hybrid DFT (HSE06) run on monoclinic hafnium dioxide [P21/c, no. 14], F incorporated on the O sublattice, in its lowest form at each charge (remark: the supercell may bias an open shell's anisotropy; not checked against measurements) finished: dE_f/dε for biaxial strain in the (001) plane, tension positive, q = 0 = -25 meV/%, slope of defect formation energy vs. axial tensile strain, uniaxial stress in the [100] direction, q = 0 = -33 meV/%
transition-state theory on HSE06-D3(BJ)//r²SCAN+rVV10 run on a-TiO2 (4.1 OH/nm²), reaction C2H5O* + H2O → EtOH + OH* at a full inhibitor layer of ethanol (bound by EtOH + OH* → C2H5O* + H2O; 4.1 per nm²), 1.46 nm² cell, gas at 10 Pa (remark: r2SCAN+rVV10 missed its lab check on layers' densities and losses; one patch of a glass that a learned potential made) finished: Ea(from adsorbed state, 250 °C) in the Arrhenius rate law = 0.73 eV, log10 of the surface reaction rate constant relative to the adsorbed state, k in s⁻¹, T = 250 °C = 5.8, lg(k_rev/s⁻¹), T = 250 °C = 10.4, Ea for desorption of the gaseous product (Arrhenius, 250 °C) = 0.52 eV, log10 of the rate coefficient for desorption of the gaseous product in s⁻¹ at 250 °C = 12.6, log10 of the reaction probability per surface collision at 250 °C = -4.4
r²SCAN+rVV10 run on amorphous Si3N4 surface with 4.3 NH2 and 4.3 NH groups per nm² after MoOF4 reacts with N-H* to form N-MoOF3* and release HF, reaction MoOF3* + H2 → MoHF3(OH)*, 1.16 nm² cell (remark: its edge-sharing tetrahedra may be unusually reactive; one patch of a glass that a learned potential made; the slab has a lower form) finished: length of the new H-O bond in the product = 0.96 Å, length of the new Mo-H bond in the product = 1.68 Å
RPBE//r²SCAN+rVV10 run on otherwise bare amorphous InGaZnO4 slab carrying 3.4 adsorbed HBr per nm², removal of one surface atom as H2O(g), 1.16 nm² cell (remark: not checked against measurements; a rebuilt layer, which a real surface needn't reach; an upper bound; one patch of a glass that a learned potential made) finished: energy of removal at the most favourable site found, using surface ligands where any are needed = 1.07 eV
r²SCAN+rVV10 with PBEsol's Born charges and ε∞ run on perovskite SrTiO3:Ba (1 Ba_Sr per 4 f.u.), (001) film at -2% biaxial strain, space group Cmm2, pseudocubic axes a ≤ b, single domain at 0 K and fixed strain (remark: this method missed its lab check; a very soft mode makes the permittivity uncertain normal to the film; for one orientation of the dopants; the cell is polar, so this may be a frozen ferroelectric's response; its symmetry isn't settled; omits the quantum motion that keeps real SrTiO3 non-polar) finished: lower bound on the lowest principal static permittivity = 37.0, median eigenvalue of the static permittivity tensor εs = 96.5, largest principal static dielectric constant = 101
ωB97X-D3(BJ) run on gas-phase oxidative addition Ir(EtCp) + CH3CH2I → Ir(C2H5)(EtCp)I finished: q(Ir) (Hirshfeld, product) = 0.18 e
RPBE//r²SCAN+rVV10 run on clean Si(111) 2×2 surface with Si adatoms, reaction Si2H6(g) → SiH3* + SiH3* (dissociative adsorption; SiH3 goes to the Si adatom and SiH3 to the Si rest atom) at an adatom and the nearest rest atom (bare Si and bare Si), 1.54 nm² cell (remark: not checked against measurements) finished: reactant adsorption energy (negative if bound) = 0.19 eV, product energy referenced to the separated reactants = -1.48 eV
ωB97X-D3(BJ) run on gaseous LaH2(NH2)⁻, doublet, anion of: amidodihydridolanthanum finished: charge on the La atom from Hirshfeld population analysis (HPA) = 0.01 e, Hirshfeld atomic charge of each terminal H bound to the La centre = -0.32 e, Hirshfeld charge of the amido ligand = -0.36 e, Hirshfeld spin density on La = 0.97, Hirshfeld spin density on each terminal H of the central La atom = 0.01, Hirshfeld-integrated spin density on the amide (NH2) ligand = 0.01
HISS run on V_O near the interface of an amorphous Al2O3 layer on bixbyite In2O3(001), 7.3 Å into the bixbyite In2O3 from interface 1, at a site bonded to 4 In, Fermi level at the VBM of bixbyite In2O3, against O2 molecules (remark: one site in one model; not checked against measurements) finished: formation energy for a defect charge of +1 = 1.16 eV, formation energy for a defect charge of 0 = 4.54 eV
hybrid DFT (HSE06) run on H_i in a-Ga-Zn-O (Ga:Zn = 1:2) (remark: a learned potential made the glass; not checked against measurements; leaves out levels buried in the valence band; some of its traps are shallow in r2SCAN, and may ionise in a larger cell) finished: standard deviation over sites of the filled Kohn-Sham defect level (charge -1, as a hydroxyl beside two trapped electrons) = 0.44 eV
hybrid DFT (HSE06) run on zinc-blende gallium(III) phosphide [F-43m, no. 216], F incorporated on the P sublattice, charge +2, F relaxed off the site finished: minimum principal value of the onsite force-constant tensor Φii of the fluorine atom = 2.0 eV/Å², middle eigenvalue of the on-site force-constant matrix of F = 3.3 eV/Å², maximum principal value of the onsite force-constant tensor Φii of the fluorine atom = 4.6 eV/Å²
ωB97M-V//ωB97X-D3(BJ) run on gas-phase dissociative electron attachment e⁻ + GaCl(OMe) → Ga(OMe) + Cl⁻ (remark: not checked against measurements) finished: Eth (thermochemical, 0 K) = -1.51 eV